## MoSeTe (P21/m), two-dimensional (2D) nanosheet, 1-layer-thick film
r²SCAN+D3(BJ) results
calculated bandgap: 0.00 eV

## MoSSe3Te2W2, two-dimensional (2D) nanosheet
r2SCAN results
remark: doubtful
E_vac − E_VBM: 5.15 eV

## MoSe5Te3W3 (Pm)
PBE+D3(BJ) results
D(E) averaged from about 0.4 eV below to about 0.4 eV above EF: 0.278 states/eV per atom
enthalpy of mixing ΔH_mix from the Pm end members W3MoTe8 and W3MoSe8: -8.515 meV/atom

## L12 FeNi3, (111) face, 4.1 Å slab
PBE results
electron work function: 4.94 eV